We ran r2SCAN shifted to the HSE06 gap on Li$_{2}$Ga$_{2}$GeS$_{6}$ (space group Fdd2, orthorhombic) and found that its refractive index in the long-wavelength limit is 2.19, its ε$_{inf}$ is 4.79, its refractive index at 589 nm is 2.27, its Δn (long-wavelength limit) is 0.026, its birefringence at 589 nm is 0.029 and its Abbe no. is 19. When Ba$_{3}$Ga$_{2}$N$_{4}$ (space group C2/c, monoclinic) is calculated with r2SCAN shifted to the HSE06 gap, the refractive index in the long-wavelength limit is 2.50, the ε$_{inf}$ is 6.26, the refractive index at 589 nm is 2.71, the Δn (long-wavelength limit) is 0.087, the birefringence at 589 nm is 0.133 and the photon energy hν at the 1 per micron onset of direct absorption is 2.71 eV. We ran r2SCAN shifted to the HSE06 gap on ZnAlON (space group Pmc2$_{1}$, orthorhombic) and found that its refractive index in the long-wavelength limit is 1.98, its ε$_{inf}$ is 3.90, its refractive index at 589 nm is 2.03, its Δn (long-wavelength limit) is 0.021, its birefringence at 589 nm is 0.012 and its photon energy hν at the 1 per micron onset of direct absorption is 2.88 eV. When monoclinic Cs3La2DyTe6 (space group C2/m, No. 12) is calculated with r2SCAN+rVV10 shifted to the HSE06 gap, the refractive index in the long-wavelength limit is 2.43, the ε$_{inf}$ is 5.88, the refractive index at 589 nm is 2.70, the Δn (long-wavelength limit) is 0.114, the birefringence at 589 nm is 0.204 and the photon energy hν at the 1 per micron onset of direct absorption is 2.70 eV. When C$_{17}$H$_{19}$ClN$_{2}$Ti (space group P$\bar{1}$, triclinic) is calculated with r2SCAN+rVV10 shifted to the HSE06 gap, the refractive index in the long-wavelength limit is 1.86, the ε$_{inf}$ is 3.47, the refractive index at 589 nm is 1.95, the Δn (long-wavelength limit) is 0.303, the birefringence at 589 nm is 0.366 and the photon energy hν at the 1 per micron onset of direct absorption is 2.76 eV. We ran r2SCAN shifted to the HSE06 gap + spin-orbit coupling on BaUTiO$_{6}$ (space group P2$_{1}$/c, monoclinic) and found that its refractive index in the long-wavelength limit is 1.99, its ε$_{inf}$ is 3.95, its refractive index at 589 nm is 2.04, its Δn (long-wavelength limit) is 0.104, its birefringence at 589 nm is 0.088 and its Abbe no. is 24. When CuSO$_{4}$ (space group P$\bar{1}$, triclinic) is calculated with r2SCAN shifted to the HSE06 gap, the refractive index in the long-wavelength limit is 1.72, the ε$_{inf}$ is 2.96, the refractive index at 589 nm is 1.76, the Δn (long-wavelength limit) is 0.146, the birefringence at 589 nm is 0.178 and the Abbe no. is 25. Experimentally, CuSO4 (orthorhombic) has a refractive index of 1.739 (single value listed). We ran r2SCAN shifted to the HSE06 gap on Rb2KPuF6 (space group C2/m) and found that its refractive index in the long-wavelength limit is 1.44, its ε$_{inf}$ is 2.08, its refractive index at 589 nm is 1.45, its Δn (long-wavelength limit) is 0.011, its birefringence at 589 nm is 0.011 and its Abbe no. is 71. We ran r2SCAN shifted to the HSE06 gap on CuScSnSe$_{3}$ (space group P2$_{1}$/m, monoclinic) and found that its refractive index in the long-wavelength limit is 3.21, its ε$_{inf}$ is 10.3, its refractive index at 589 nm is 3.90, its Δn (long-wavelength limit) is 0.109, its birefringence at 589 nm is 0.249 and its photon energy hν at the 1 per micron onset of direct absorption is 2.01 eV. We ran r2SCAN+rVV10 shifted to the HSE06 gap on Ba2PCl (space group R-3m) and found that its refractive index in the long-wavelength limit is 2.31, its ε$_{inf}$ is 5.35, its refractive index at 589 nm is 2.67, its Δn (long-wavelength limit) is 0.017, its birefringence at 589 nm is 0.023 and its photon energy hν at the 1 per micron onset of direct absorption is 1.85 eV. We ran r2SCAN+rVV10 shifted to the HSE06 gap on C$_{4}$H$_{6}$ClLiN$_{2}$ (space group Pca2$_{1}$, orthorhombic) and found that its refractive index in the long-wavelength limit is 1.56, its ε$_{inf}$ is 2.43, its refractive index at 589 nm is 1.58, its Δn (long-wavelength limit) is 0.186, its birefringence at 589 nm is 0.198 and its Abbe no. is 47. We ran r2SCAN+rVV10 shifted to the HSE06 gap on Se2O2F2 (space group C2) and found that its refractive index in the long-wavelength limit is 2.17, its ε$_{inf}$ is 4.71, its refractive index at 589 nm is 2.45, its Δn (long-wavelength limit) is 0.486, its birefringence at 589 nm is 1.005 and its photon energy hν at the 1 per micron onset of direct absorption is 2.30 eV.